Within r²SCAN, the Ta3B4As2(001) surface (No. 71) is found to have a work function of 4.24 eV.
the Pr3Tm2Ru2(111) surface (No. 15) was studied in r²SCAN, where its work function equals 2.62 eV.
Within r2SCAN+rVV10, the KNbTe2(10-11) surface (No. 194) is found to have a work function of 3.24 eV.
the LuPa3N4(110) surface (No. 129) was studied in r²SCAN, where its work function equals 2.32 eV.
the Mg2Sn7Te10(0001) surface (No. 166) was studied in r²SCAN, where its work function equals 6.30 eV.
the WRu2Os(001) surface (No. 63) was studied in r²SCAN, where its work function equals 4.77 eV.
Within r²SCAN, the ScNiAl2(010) surface (No. 63) (without spin polarization) is found to have a work function of 3.20 eV.
Within r²SCAN, the (100) surface of MgPd2Zn (I4/mmm) is found to have a work function of 4.11 eV.
the Ti7In2Ga2B8(010) surface (No. 31) was studied in PBEsol, where its work function equals 4.38 eV.
Within r²SCAN, the PtGaAl(0001) surface (No. 166) is found to have a work function of 4.44 eV.
Within r²SCAN, the HfZn2Al(211) surface (No. 123) is found to have a work function of 4.00 eV.
The (010) surface of NaPt2Al (Cmcm) was studied in r2SCAN+rVV10, where its work function equals 3.34 eV.
The (0001) surface of Ni2Pt2As5 (P-6m2) (no spin) was studied in r²SCAN, where its work function equals 4.93 eV.
Within r²SCAN, the (201) surface of Pd5Cu2Ge (Pbam) is found to have a work function of 4.87 eV.
the Ti2CoAl3(110) surface (No. 123) was studied in r²SCAN, where its work function equals 4.29 eV.
Within r²SCAN, the ZrGeAs(001) surface (No. 129) is found to have a work function of 5.09 eV.